We ran PBEsol on CsCuBr3 (space group I4/mmm) and found that its compression modulus is 17 GPa.
When PdK₂Se₂ (space group Cmc2₁, no. 36) is calculated with r2SCAN, the ΔHf is -1.04 eV per atom.
We ran HSE03+SOC on Al₆Ga₂Rh (space group P-62m, no. 189) and found that its mean atomic volume is 16.4 Å³/atom.
We ran PBEsol on C2Si5 (space group R3m) and found that its ΔHf is 0.24 eV per atom.